Simulation summary

| crystal | symmetry | system | method | remark | result |
|---|---|---|---|---|---|
| gas-phase dissociative electron attachment e⁻ + ZnMe2(NHMe2) → ZnMe(NHMe2) + CH3⁻ | - | - | ωB97M-V//ωB97X-D3(BJ) | not checked against measurements | reaction threshold energy from thermochemistry at 0 K 3.15 eV |
| NH2/H-terminated AlN(10-10) (one NH2 on each surface Al, one H on each surface N) | - | band of the antisymmetric N-H stretch of NH2 bonded to Al and Hf (one mode per cell) at the reacting site after the step N-H* + HfCl4 → N-HfCl3* + HCl, A_cell = 0.9 nm² | r²SCAN+rVV10 | the product may have lower forms | average interatomic distance in the bonds that stretch 1.020 Å |
| L12 Al3Sc | Pm-3m | Fe on Al's site | RPBE | not checked against measurements | relaxation volume ΔV_rel -3.9 Å³; local magnetic moment on the solute atom 2.1 Bohr magnetons; defect-induced magnetic moment change ΔM 1.9 Bohr magnetons; biaxial strain coefficient of the defect formation energy ((001) plane, tensile positive), lowest value over all orientations 28 meV/%; upper bound over defect orientations of the formation energy change per unit tensile biaxial strain in the (001) plane 41 meV/%; dE_f/dε for uniaxial stress ∥ [100] (ε > 0 in tension, min. over orientations) 6 meV/% |
| midpoint configuration between AbC AcB and AbC BaC in antiparallel-stacked bilayer HfSe2 | - | strain: +2% biaxial, stacking order: bottom → top, anions: uppercase | HSE06-D3(BJ) on r²SCAN+rVV10 geometries | not checked against measurements; sensitive to the layer spacing, which this method didn't relax | relative energy ΔE (reference: AbC AcB stacking) 23.29 meV per unit cell |
| single Ag atom on free-standing monolayer 1H-WSe2 with a V_WSe3 vacancy complex (one W and three neighbouring Se, cut from the upper face) | - | - | HSE06+rVV10 on r²SCAN+rVV10 geometries | the same calculation in r2SCAN+rVV10 missed its lab check | E_ads at the most favorable site, referenced to the isolated atom, positive for binding 2.63 eV; saddle-point energy for permeation relative to the free atom -2.33 eV; energy at the most stable site relative to an adatom on the pristine sheet -2.02 eV; ΔETS for passing through the sheet (ref. adatom on pristine sheet) -1.72 eV |
| the aqueous conversion of [MoO2(O2)(H2O)2] (roughly trigonal prismatic, singlet, ligand bound by 2 O) to [MoO(O2)(OH)2(H2O)2] (pentagonal bipyramidal, singlet, ligand bound by 2 O) | - | balanced by liquid water; ligand, in any protonation state: peroxide | LC-ωPBE-D3(BJ)/SMD//B3LYP-D4 with no outer waters | not checked against measurements | standard-state Gibbs free energy change (25 °C) 15.3 kJ mol⁻¹ |
| amorphous HfO2 with 6.7 OH per 100 Å² of surface | - | reaction O-H* + Ru(tmm)(CO)3 → O-Ru(CO)3(tmm·H)* (Ru(tmm)(CO)3 = tricarbonyl(trimethylenemethane)ruthenium) at a full inhibitor layer of aniline (bound by aniline + OH* → C6H6N* + H2O; 4.2 per nm²), less one molecule per cell,, cell footprint 1.19 nm², gas pressure set to 10 Pa | transition-state theory on r²SCAN+rVV10 | not checked against measurements; one patch of a glass that a learned potential made; with estimated vibrations | log10(A / s⁻¹) for the reaction from the adsorbed state at 250 °C 11.9; decadic logarithm of the rate coefficient in s⁻¹ for reaction out of the adsorbed state at 250 °C -16.7 |
| reaction Ru(dmbd)(CO)3* + O* → Ru(CO)3* + CH3C(CH2)C(CH2)(CH3)O* on Ru(0001) precovered with 7.5 O per nm² | - | 1.59 nm² cell, dmbd: 2,3-dimethylbutadiene | rev-vdW-DF2 | this method missed its lab check on clean surfaces' barriers; an adsorbed state may be short-lived; the barrier may be too high, as the path starts above the reactants' lowest state; only an estimate, as no saddle converged | Ea relative to separately adsorbed reactants 2.76 eV |
| solid Ir(acac)3 | - | molecular crystal, space group P21/c, 4 formula units per primitive cell, hypothetical packing copied from the Cr analogue | r²SCAN+rVV10//rev-vdW-DF2 | the same calculation in rev-vdW-DF2 missed its lab check on differences between like compounds | E_sub (no ZPE or thermal corrections) 156.0 kJ mol⁻¹; enthalpy of sublimation at 298 K 149.1 kJ mol⁻¹ |
| Re(0001) with a terrace F coverage of 3.8 nm⁻² | - | etch step *ReF3 + *F → ReF4(g) (the Re is an adatom, and takes F from the terrace), A = 1.05 nm² per surface cell | RPBE//r²SCAN+rVV10 | not checked against measurements; the open-shell product is less sure; the path was followed in a higher electronic state | E_des of the gaseous product 2.35 eV |
| c-[CCH(O)CCHCHCH]* → CCHCHCHCCHO* on Mo(111) | - | - | optB88-vdW//rev-vdW-DF2 | the same calculation in rev-vdW-DF2 missed its lab check | ETS − EIS, with the adsorbed reactant as initial state 0.86 eV |
| cubic CoSi2 | Fm-3m, no. 225 | randomly distributed substitutional C on Si sites, Si-site fraction 9%, overall site fraction 5.8/100 | r²SCAN on PBEsol geometries | many defects may have changed form on relaxing; not fully relaxed | approximate Co share of the projected DOS at the Fermi level 80 %; approximate Si share of the projected DOS at the Fermi level 18 %; approximate C share of the projected DOS at the Fermi level 3 % |
| Sr3Sn2O7 member of the Ruddlesden-Popper homologous series | - | stress-free, space group Cmc21, the ideal Ruddlesden-Popper cell's axes a ≤ b, single domain at 0 K and fixed strain | LDA | not checked against measurements | effective dielectric constant along the b axis over a ±1 MV/cm field range 16.6; induced polarization ΔPb at 1 MV/cm (E ∥ b, polarity with the weaker response) 1.37 μC cm⁻²; Wst (1 MV/cm, E ∥ b, stiffer sense) 0.68 J/cm³; field-induced polarization at 1 MV/cm along b in the softer sense 1.39 μC cm⁻²; energy storage density at 1 MV/cm along b, in the softer direction 0.70 J/cm³ |
| [-111] symmetric tilt grain boundary Σ19(532) in bcc tungsten | - | - | PBEsol | not checked against measurements | W_sep (work of separation) 5.51 J m⁻² |
| tetragonal Pd2YSi2 | I4/mmm, no. 139 | r2SCAN-relaxed structure | r²SCAN + SOC + Boltzmann transport with a constant mean free path | the same calculation in r2SCAN missed its lab check | ordinary Hall coefficient R0 at 295 K in a weak field parallel to a (negative for electron-like carriers) 1.29 ×10⁻¹⁰ m³/C; low-field ordinary RH (295 K, H ∥ c) -1.03 ×10⁻¹⁰ m³/C; ordinary Hall coefficient R0 in the weak-field limit at 295 K, averaged over directions (negative for electron-like carriers) 0.520 ×10⁻¹⁰ m³/C |
| amorphous SiBCN with 8 at.% H (Si28B24N54C8H10 model) | - | reaction Si-N + H2 → Si-H + H-N of one molecule with one Si-N bond, at one 1.75 Å bond picked as typical, with the attacked Si bonded to 4 N, and the leaving N to 1 B and 2 Si at angles of 109° and 129° to the bond, at the transition state | r²SCAN+rVV10 | the glass is a bond-switching model; the attacked bond doesn't fully break | q_Bader(attacked Si) 3.07 e; leaving N Bader charge -2.08 e; Bader effective charge of the attacking H atom from the molecule -0.48 e; Bader charge q(H) of the transferred atom 0.36 e |
| SiCl4 on clean Pd(111) | - | coverage 0.95 per nm², reacted: split into SiCl3 (on Pd) and Cl (on Pd), 1 Si-Cl bond opened | vdW-DF2 | the same calculation in r2SCAN+rVV10 missed its lab check; other products may be lower | reactive adsorption energy relative to the gas-phase molecule (negative = exothermic) -1.00 eV |
| the gas-phase abstraction Ni(acac)2 + Cl → Ni(CH3C(O)CHC(CH2)O)(acac) + HCl | - | acac: acetylacetonate | transition-state theory with Eckart tunneling on PW6B95-D3(BJ)//ωB97X-D3(BJ) | not checked against measurements; a ground state's spin is unsure | log10(k∞/cm³ molecule⁻¹ s⁻¹) at 100 °C -9.5; log10(k∞/cm³ molecule⁻¹ s⁻¹) at 200 °C -9.7; log10(k∞/cm³ molecule⁻¹ s⁻¹) at 300 °C -10.0; log10(k∞/cm³ molecule⁻¹ s⁻¹) at 400 °C -10.3 |
| the gas-phase dissociation MoOCl4 → MoOCl3 + Cl | - | - | CCSD(T)//ωB97X-D3(BJ) | not checked against measurements; some of this molecule's thresholds have a large triples correction | D_0 2.02 eV |
| O vacancy with 2 added F atoms near the amorphous Al2O3/bixbyite In2O3(001) interface | - | z = 5.2 Å into amorphous Al2O3, with z = 0 at interface 1 | HSE06 | one site in one model; not checked against measurements | EB (positive = exothermic binding) from 2 atomic F, same charge 0 on both sides of the reaction 11.74 eV |
| amorphous InGaZnO4 of low density (5.24 g/cm³) | - | O atom (bonded to 2 Ga and 1 Zn; 3.22 Å from the defect) at an O vacancy (charge 0; the missing O was bonded to 1 Ga and 2 Zn; nearest metals Zn at 1.4 Å, Zn at 1.6 Å, Ga at 1.6 Å, Zn at 3.5 Å and Ga at 3.6 Å) | HSE06 on r²SCAN geometries | such values missed their lab check; a learned potential made the glass | ¹⁷O C_Q 3.80 MHz |
| m-ZrO2 | - | H_i defect, charge -1, atom: O with 4 Zr at 2.10 to 2.32 Å, 2.2 Å from the defect | PBEsol ΔSCF on r²SCAN geometries | such values missed their lab check | O 1s XPS chemical shift vs. the equivalent site in the defect-free crystal -0.47 eV; O 1s core-level binding energy shift relative to the average over O sites in the perfect crystal -0.24 eV |
| gas-phase dissociation BMe2(OtBu) → BMe(OtBu) + CH3 | - | - | PBE0-D3(BJ)//ωB97X-D3(BJ) | not checked against measurements | D_0 4.10 eV |
| SiH(NMe2)3 adsorbed on hydroxylated α-Al2O3(0001), with 15.3 bridging OH per nm² | - | intact molecule, surface coverage 0.73 nm^-2 | HSE06-D3//r²SCAN+rVV10 | not checked against measurements | electronic adsorption energy ΔE_ads, exothermic negative -0.99 eV |
| Ta,N-codoped monoclinic HfO2 (P21/c) with Ta on 6.25% of cation sites and N on 3.12% of anion sites | - | zero external stress, random alloy modelled by one Hf30Ta2O62N2 SQS | PBEsol | - | one third of the trace of the static dielectric tensor at fixed strain 18.9; ε_min^S (static, smallest principal value) 15.3; middle principal static relative permittivity at fixed strain 20.0; highest principal component of the static clamped-strain permittivity 21.5 |
| Mn at the coincidence interface of Cu(111) with N-terminated wurtzite AlN(000-1) | - | substituting on the most compressed Cu site, one solute atom per 0.72 nm², matched at 13:9 surface cells, rotated by 13.9°, AlN strained by -2.2% and -2.2% | r2SCAN | not checked against measurements; an idealized interface, with no sites tried inside the AlN | segregation energy from substitutional solution in bulk copper (negative when the solute is bound) -0.13 eV |
| Ti(C2H5)F3(ads) → TiF3(ads) + C2H5(ads) on Al3Ti(110) with Al termination | - | - | harmonic transition-state theory on RPBE//rev-vdW-DF2 | - | log10 of the rate constant of the forward reaction in s⁻¹ at 200 °C 5.1; log10 of the rate constant of the forward reaction in s⁻¹ at 300 °C 6.7; log10 of the rate constant of the forward reaction in s⁻¹ at 400 °C 7.8; log₁₀(k_−1/s⁻¹), reverse step, per site with θ = 1 for each reacting adsorbate, T = 300 °C 8.7 |
| cristobalite-like GeSe2 | I-42d, no. 122 | H_i defect, atoms exchanged with reservoirs of the pure elements | r²SCAN+rVV10 with HSE06 band edges | not checked against measurements | defect formation enthalpy with the Fermi energy at midgap 0.80 eV; most stable charge state with the Fermi level at midgap 1 e |
| gas-phase dissociative electron attachment e⁻ + ZnMe(NHMe) → Zn(NHMe)⁻ + CH3 | - | - | r²SCAN-D4//ωB97X-D3(BJ) | not checked against measurements | reaction threshold energy from thermochemistry at 0 K 1.84 eV |
| OSG (SiCOH) with a Si-CH2-Si to Si-O-Si ratio of 1:3 (Si32C16O48H32 cell) | - | reaction Si-O + HF → Si-F + H-O of one molecule with one Si-O bond, precursor state, intact molecule beside a representative 1.63 Å bond in a 144° Si–O–Si bridge, target Si bound to 4 O, departing O to 2 Si | r²SCAN+rVV10 | the glass is a bond-switching model | q_Bader(attacked Si) 3.28 e; leaving O Bader charge -1.63 e; Bader effective charge of the F atom originating from the molecule -0.79 e; Bader charge q(H) of the transferred atom 0.75 e |
| inverse spinel SnZn2O4 | P4122, no. 91 | Ge_Zn defect, Wyckoff 4a site with 6 O neighbours, mean distance 2.13 Å, under the most favourable growth conditions, Δμ_Ge = -0.12 eV and Δμ_Zn = -0.48 eV relative to the elemental phases | r²SCAN with HSE06 band edges | a lower state may be missing; not checked against measurements | formation energy at the VBM for charge state +2 -5.05 eV; defect formation enthalpy with the Fermi energy at midgap -1.78 eV |
| atomic Si adsorbed on Mo/Si-terminated tetragonal MoSi2(110) | - | - | RPBE//rev-vdW-DF2 | the same calculation in rev-vdW-DF2 missed its lab check | formation energy relative to SiH4(g) and H2(g) -0.25 eV |